Simulation summary

HSE06 hybrid DFT gives a Si vacancy near the interface of HfO2/SiO2 on Si(110) (2.8 Å into the Si from interface 1, the upper (110) face of Si against SiO2, at a site bonded to 4 Si) (remark: one site in one model; one charge is only metastable; this method missed its lab check) an E_t − E_v (0/-1), Si of 1.42 eV, an E_C − E_t (0/-1, Si) of -0.30 eV, an E_t − E_v (0/-1), a-SiO₂ of 4.97 eV, a depth of the (0/-1) defect level below the conduction band edge of amorphous SiO₂ of 2.50 eV, an E_t − E_v (0/-1), a-HfO₂ of 4.28 eV and a depth of the (0/-1) defect level below the conduction band edge of amorphous HfO₂ of 1.27 eV. LAK on r²SCAN geometries predicts that an O atom (bonded to 3 In and 1 Ga; 3.62 Å from the defect) at interstitial H (charge +1; as a hydroxyl; nearest metals In at 2.4 Å, In at 2.4 Å, In at 2.7 Å, Ga at 2.7 Å and Ga at 2.9 Å) in amorphous In-Ga-O with In:Ga = 2:1 (remark: such values missed their lab check; a learned potential made the glass) has a ¹⁷O QCC (C_Q) of -3.22 MHz. PBE0-D3(BJ) on r²SCAN+rVV10 geometries predicts that one Ar atom in Na₂Si₂O₅ in the amorphous state (at one cell's bottleneck, in a ring of 2 Na, 5 Si and 7 O atoms, centred 1.3 Å from the nearest atom of the undisturbed glass, closest contact Ar to O 2.60 Å) (remark: not checked against measurements; a learned potential made the glass; bonds of the glass change) has a permeation barrier (highest point on the lowest-barrier path through the glass, relative to the free gas) of 1.51 eV and a diffusion barrier (highest point on the lowest-barrier path through the glass, relative to the lowest-energy site) of 1.36 eV. rev-vdW-DF2 predicts that solid Re(C10H8N)(CO)3 (C10H8N has SMILES C1=C[N-]C(=C2C=CC=C2)C=C1) (molecular crystal, space group P21/c, 4 formula units per primitive cell) (remark: this method missed its lab check on differences between like compounds) has a Δ_subE_ZPE of -4.3 kJ mol⁻¹. HSE06 hybrid DFT gives Ge on Al's site next to a vacancy of N in wurtzite AlN in P63mc (charge -1, spin 1/2, about Cs symmetry, nucleus: N with 4 Al at 1.86 to 1.92 Å, 3.57 Å from the atom with the most spin, mean of 2 alike) (remark: this charge is never the stable one) a ¹⁴N A-tensor eigenvalue of smallest magnitude of 21.3 MHz, a ¹⁴N principal hyperfine coupling constant (middle by magnitude) of 21.4 MHz, an A(¹⁴N) principal value (largest in magnitude) of 29.7 MHz and a core-polarization correction to the ¹⁴N Fermi-contact hyperfine coupling of -2.34 MHz. r2SCAN meta-GGA gives a Ga atom (bonded to 4 O; 3.27 Å from the defect) at an O vacancy (charge +2; the missing O was bonded to 3 Ga; nearest metals Ga at 2.1 Å, Ga at 2.2 Å, Ga at 3.0 Å, Ga at 3.1 Å and Ga at 3.3 Å) in Ga₂O₃ in the amorphous state (remark: not checked against measurements; a learned potential made the glass; without the cell's charged background, about 0.2 eV higher per unit of positive charge; with the core hole its sign may differ) a Ga 1s XPS binding energy shift (initial-state approximation) referenced to the mean of all Ga sites in the defect-free film of 0.46 eV and a ΔE_B(Ga 1s, initial state) with respect to the same site in the defect-free cell of 0.17 eV. transition-state theory on HSE06-D3(BJ)//r²SCAN+rVV10 predicts that the ligand transfer F* + BBr3 → Br* + BFBr2, which hands Br to a top La atom (originally bonded to 9 F) on LaF3(0001) (1.33 nm² cell) (remark: r2SCAN+rVV10 missed its lab check on barriers; a lower path may exist) has a log10 k (k in s⁻¹) at 150 °C, starting from the adsorbed state of 5.3, a log10 k (k in s⁻¹) at 250 °C, starting from the adsorbed state of 6.8 and a log10 k (k in s⁻¹) at 350 °C, starting from the adsorbed state of 7.8. r²SCAN+rVV10 predicts that an F atom (in F5Mo; bonded to Mo, and to Sn of the surface) of reacted MoF6 (split into F5Mo (on O and Sn) and F (on Sn)) on bare (110) surface of rutile SnO₂ (coverage 0.78 per nm²) (remark: other products may be lower) has a r(F-Mo) of 2.05 angstrom, a F–Sn(surf) bond length of 2.12 angstrom and a z − z(top heavy atom of the adsorbate-free surface) of 0.6 angstrom. r2SCAN meta-GGA predicts that Mn substitution for Si at the (103)[010] symmetric tilt GB in C11b-type MoSi₂ (one solute atom per 0.99 nm²) (remark: not checked against measurements) has an effect of solute on work of separation, per solute atom, Rice-Wang (positive = cohesion-enhancing, negative = embrittling), ground-state solute site on either fracture surface of 0.55 eV, a solute-induced change in work of separation, with the solute at its most stable site on either fracture surface of 0.09 J m⁻² and a FS segregation energy of the solute from a substitutional site in bulk MoSi₂, minimum-energy site on either fracture surface (negative = bound) of -0.89 eV. optB88-vdW//rev-vdW-DF2 gives the reaction Ni(CH2CHCH2)2(g) + 3 SiH3Cl(g) → NiSi2(s) + SiCl3CH2CHCH2(g) + CH3CHCH2(g) + 4 H2(g) (remark: this method missed its lab check, putting depositions too far uphill) a reaction energy (electronic) of -2.91 eV, a thermodynamic driving force as ΔG of reaction at 200 °C, each gas at 1 bar of -3.87 eV, a thermodynamic driving force as ΔG of reaction at 300 °C, each gas at 1 bar of -4.06 eV and a thermodynamic driving force as ΔG of reaction at 400 °C, each gas at 1 bar of -4.27 eV. r²SCAN+rVV10 gives a free-standing (110) film of 8 cation layers cut from monoclinic (P21/c) Hf0.5Zr0.5O2 (Hf and Zr in alternate planes, with 1 × (3 O replaced by 2 N) on each face per 38 Å² cell) (remark: not checked against measurements) an average cation Bader charge in cation layer 1 (counted from the surface with the higher vacuum level) of 2.49 e, an average cation Bader charge in cation layer 2 (counted from the surface with the higher vacuum level) of 2.53 e, an average cation Bader charge in cation layer 3 (counted from the surface with the higher vacuum level) of 2.63 e, an average cation Bader charge in cation layer 4 (counted from the surface with the higher vacuum level) of 2.66 e, an average cation Bader charge in cation layer 5 (counted from the surface with the higher vacuum level) of 2.66 e and an average cation Bader charge in cation layer 6 (counted from the surface with the higher vacuum level) of 2.63 e. r2SCAN meta-GGA predicts that zb-AlN:Ga,Y with Ga on 4.17% and Y on 4.17% of cation sites (stress-free, one quasi-random Al44Ga2Y2N48 cell) (remark: not checked against measurements) has a ΔE vs. wurtzite (B4) of 51.6 meV per formula unit. TASK predicts that substitutional nitrogen (N_O) near the interface in an amorphous Al₂O₃-on-InGaZnO₄ stack, both layers amorphous (6.5 Å into the amorphous InGaZnO4 from interface 1) (remark: one site in one model; a metastable level in HSE06; includes a wider rearrangement of the stack; a lower state of another sort isn't counted; an unsure charge correction; its depth differs with its charge; the same calculation in HSE06 missed its lab check) has an E_t − E_v (+5/+4), a-InGaZnO₄ of 1.28 eV. harmonic transition-state theory on rev-vdW-DF2 predicts that the reaction [CH3][N]1[SiH2]2[N]([CH3])[C]12[CH3]* → cyclo[C(CH3)N(CH3)SiH2N(CH3)]* on Ni/Si-terminated NiSi(010) (axes b < a < c) (remark: this method missed its lab check on barriers; further bonds break past the saddle) has a log10 of the reverse rate coefficient in s⁻¹ at 300 °C of 7.4. r²SCAN+rVV10 gives the reaction O-Ta(NMe2)4* + H2S → O-Ta(NMe2)3(SH)* + HNMe2 (co-reactant's ligand exchange; following O-H* + Ta(NMe2)5 → O-Ta(NMe2)4* + HNMe2; the grafted Ta is bonded to one O of the surface) on (101) surface of α-cristobalite SiO₂ with 4.9 Q³ silanols per nm² (1.63 nm² cell) an ε_HOMO of the product slab relative to the vacuum level after removal of any volatile product of -5.44 eV, a lowest unoccupied orbital energy of the slab on the vacuum scale after the step, once any gaseous product has left of -1.71 eV and a shift in the cell's dipole toward the vacuum after the step and purge of any gaseous product, referenced to the pre-step surface of 0.29 e Å. r²SCAN+rVV10 predicts that the band of the S-H stretch of hydrogen-bonded SH2 bonded to Zn (the higher in wavenumber of 2 such; one mode per cell) on zinc-blende ZnS(110) with 1 ML of H₂S (one per surface Zn), one-third dissociated into SH and H (1.2 nm² cell) has an average length of the bonds undergoing the stretching vibration of 1.374 angstrom, a longitudinal Cartesian force constant between the bonded atoms of 18.7 eV/Å² and a H-bond length d(H···S) of 2.26 angstrom. DFT (PBEsol) gives a lone Pd atom adsorbed on H-covered Si(100)-2×1 (two H per dimer, one on each Si atom) (remark: the same calculation in r2SCAN+rVV10 missed its lab check on metal adatoms; the adatom is metastable, as it's lower once it enters or rearranges the surface) an adatom adsorption energy, E_ads = E(slab+atom) − E(slab) − E(atom) of -3.784 eV. LAK with a full core hole on r²SCAN geometries predicts that an O atom (neighbours Ga at 1.82 Å (which has 4 O), Ga at 1.84 Å (4 O), Zn at 2.09 Å (5 O)) in amorphous mixed oxide of indium, gallium and zinc in the atomic proportions 2:3:1 (defect-free, quenched sample 5, 1 eV broadening, energy scale calibrated to ZnO's measured peak) (remark: not checked against measurements; a learned potential made the glass) has a X-ray absorption cross-section σ at O K-edge peak 1 of 3 of 1.14 Mb, a peak absorption cross section at the oxygen K edge (2nd peak out of 3) of 0.86 Mb and a σ_abs at the 3rd of 3 O K-edge peaks of 0.54 Mb. DFT-LDA gives Ba/Ta co-substituted Hf₀.₅Zr₀.₅O₂ (monoclinic, P21/c) with cation fractions of 3.12% and 6.25%, respectively (stress-free, one quasi-random Zr15Hf14Ta2BaO64 cell) (remark: not checked against measurements) a pseudocubic short-axis length of 5.078 angstrom, an intermediate axis length of the pseudocubic unit cell of 5.178 angstrom and a pseudocubic long-axis length of 5.224 angstrom. r²SCAN+rVV10 gives a wurtzite ZnO (0001) slab model (space group P63mc, 6 cation layers, no substrate) (2×2 cell, with 4 × (F⁻ added on the positive face and H⁺ added on the negative face) per 36 Å² cell) (remark: not checked against measurements; unsure, as the film's gap is nearly or fully closed in r2SCAN+rVV10; rough) a triplet energy relative to the singlet of -0.2 eV. B3LYP-D4/C-PCM predicts that the third transition state in the aqueous oxidation of the Ge-Ge bond of GeH(GeH3)(OH)-GeH3 (a cluster model of germanium) by H2SO5 (3 further explicit waters, etchant at 1 mol/L, its parts already together, multistep oxidation; at this point: 2 Ge-O bonds form, Ge-Ge breaks and O-O breaks) has an internuclear distance of the scissile Ge–Ge bond to the leaving group of 2.557 angstrom, an absolute value of the imaginary frequency of 494 cm^-1, a Ge···O distance for the bond being formed of 2.968 angstrom and a forming bond–leaving group bond angle of 140 degrees. r2SCAN meta-GGA gives cleavage through a sheet of Ag on Ir sites in the (111) plane of Ir in Fm-3m (3.91 Ag per nm² or 1 per 4 primitive cells of the plane, neutral cell, cut between atomic planes 2.22 Å apart) a rigid separation energy in the large-separation limit of 4.606 J m⁻². r²SCAN+rVV10 predicts that a shorted capacitor of wurtzite AlN (0001) on Pt(111) and under Ti-ended TiN(111) (8 cation planes thick, fcc Pt and rock-salt TiN strained to fit the film, abrupt single-domain model, polarized toward the top interface, planes counted from the interface that the polarization points away from) (remark: not checked against measurements; an electrode reconstructed) has a cation–anion polar displacement along the film normal in cation plane 7 of 0.57 angstrom and a cation–anion polar displacement along the film normal in cation plane 8 of 0.61 angstrom. PBEsol with a finer k-mesh on r²SCAN+rVV10 geometries predicts that a shorted capacitor of tetragonal (P4mm) PbTiO3 (001) between VN(001) electrodes (16 cation planes thick, ending in TiO2 below and PbO above, rock-salt VN strained to fit the film, abrupt single-domain model, at the top electrode) (remark: the same calculation in r2SCAN+rVV10 missed its lab check; the electrode is strained by up to 5.3%; sensitive to spin; carriers spilled into the film in r2SCAN+rVV10, so barriers and fields reflect a pinned band edge, not the interface; electrons in the film probably pin an interface's barrier; sensitive to the k-mesh; includes any change in the interface's bonding) has a ferroelectric modulation of the electron barrier height (polarisation away from minus towards the electrode) of -0.06 eV. HSE06 on r²SCAN geometries predicts that an O atom (bonded to 3 In and 1 Ga; 2.78 Å from the defect) at an O vacancy holding one H (charge -1; as H on metal; the missing O was bonded to 1 In and 2 Ga; nearest metals Ga at 1.5 Å, In at 1.6 Å, Ga at 2.3 Å, Ga at 3.3 Å and In at 3.4 Å) in amorphous In-Ga oxide (In:Ga = 1:2) (remark: such values missed their lab check; a learned potential made the glass; metals trap two of the electrons, and in HSE06 such forms are almost never as stable as charge +1) has a ¹⁷O QCC (C_Q) of 1.73 MHz. r²SCAN+rVV10 gives one CO2 molecule in TiSi₂O₆ in the amorphous state (at one cell's bottleneck, in a ring of 3 Ti, 5 Si and 8 O atoms, centred 2.22 Å from the nearest atom of the undisturbed glass, closest contact O to O 2.50 Å, at the transition state) (remark: a learned potential made the glass; bonds of the glass change; for the intact gas, which may also react with the glass; counted from a lower form of the glass) a molecular Bader charge of -0.04 e, a greatest distance between bonded atoms of the molecule of 1.166 angstrom, a maximum host-atom displacement of 0.77 angstrom and a strain energy of the glass network of 0.58 eV. ωB97M-V//r²SCAN+rVV10 gives the reaction Sn* + 4 F* + DME(g) → Sn vacancy + SnF4(DME)(g) (DME = 1,2-dimethoxyethane) at a top Sn atom (originally bonded to 6 F) on (001)-oriented SnF₄ surface (1.65 nm² cell) (remark: not checked against measurements) an energy of the overall reaction per atom removed of 2.70 eV. HSE06 + a hydrogenic model with r²SCAN's band mass predicts that the point defect Cu_Pb in rock-salt lead selenide (remark: spin-orbit coupling matters here, and is left out; less sure for a partly filled d or f shell; this method missed its lab check) has an acceptor level (0/-1) above E_v of 0.00 eV and an acceptor level (0/-1) below E_c of 0.72 eV. LAK on r²SCAN geometries predicts that a Ga atom (bonded to 4 O; 3.58 Å from the defect) at interstitial H (charge -1; as a hydroxyl; nearest metals Ga at 2.3 Å, Zn at 2.4 Å, Zn at 2.6 Å, Zn at 2.7 Å and Zn at 3.0 Å) in amorphous Ga-Zn oxide (Ga:Zn = 1:2) (remark: such values missed their lab check; a learned potential made the glass; metals trap two of the electrons, and in HSE06 such forms are almost never as stable as charge +1; includes a lasting rearrangement of the glass) has a ⁷¹Ga quadrupole coupling constant (C_Q) of -23.7 MHz. PBEsol on r²SCAN+rVV10 geometries gives a shorted MIM capacitor with a wurtzite Al₀.₈₆Sc₀.₁₄N(0001) dielectric and Ni(111) electrodes (8 cation planes thick, ordered alloy with zigzag chains of the rarer cation, fcc Ni strained to fit the film, abrupt single-domain model) (remark: not checked against measurements) a normal component of the electric field within the film (negative if directed against the polarisation) of 1.4 MV/cm. r²SCAN on HSE06 geometries predicts that Cl on O's site next to La on Al's site in α-Al2O3 in R-3c (charge 0, spin 1/2, about C1 symmetry, nucleus: O with 4 Al at 1.80 to 1.99 Å, 3.34 Å from the atom with the most spin) (remark: this charge is never the stable one; in a test radical the isotropic part was over 25% off the all-electron value) has an isotropic ¹⁷O hyperfine constant A_iso of -167 MHz and a ¹⁷O anisotropic hfi parameter (A∥ − a)/2 of -8.04 MHz. HSE06 on r²SCAN geometries gives an O atom (bonded to 3 Zn; to 1 In and 3 Zn without the defect; 2.07 Å from the defect) at an O vacancy (charge +2; the missing O was bonded to 4 Zn; nearest metals Zn at 2.2 Å, Zn at 2.5 Å, Zn at 2.6 Å, Ga at 3.3 Å and Ga at 3.6 Å) in amorphous In-Ga-Zn oxide (In:Ga:Zn = 1:1:2) (remark: such values missed their lab check; a learned potential made the glass; the sign means little, as η is near 1) a ¹⁷O QCC (C_Q) of -4.40 MHz.